Computed values

Calculations on one N2 molecule in a-SiC:H with 42 at.% H (modeled as Si40C44H60) with transition-state theory on r2SCAN on r2SCAN+rVV10 geometries (remark: not checked against measurements; the glass is a bond-switching model; uncertain by an order of magnitude or more; a real film may be far more permeable; in some cells the top is approximate, as no saddle converged) yield a median log10 gas permeability over 5 cells (mol·m⁻¹·s⁻¹·Pa⁻¹, dilute limit, 25 °C) of -54.0, a median log10 gas permeability over 5 cells (mol·m⁻¹·s⁻¹·Pa⁻¹, dilute limit, 200 °C) of -39.7 and a median log10 gas permeability over 5 cells (mol·m⁻¹·s⁻¹·Pa⁻¹, dilute limit, 400 °C) of -32.4. Calculations on one HF molecule in amorphous carbon-doped silicon oxide (SiCOH) with a methyl/Si molar ratio of two thirds (represented by Si27C18O45H54) (at one cell's bottleneck, centred 1.49 Å from the nearest atom of the undisturbed glass, closest contact H to O 1.56 Å) with transition-state theory on r2SCAN+rVV10 (remark: not checked against measurements; the glass is a bond-switching model; what the saddle joins is unconfirmed; a lower path may be missing; the top is approximate, as no saddle converged; uncertain by an order of magnitude or more; a real film may be far more permeable) yield a log10 permeability coefficient (mol m⁻¹ s⁻¹ Pa⁻¹) for that cell at 200 °C, dilute gas of -14.6 and a log10 permeability coefficient (mol m⁻¹ s⁻¹ Pa⁻¹) for that cell at 400 °C, dilute gas of -14.7.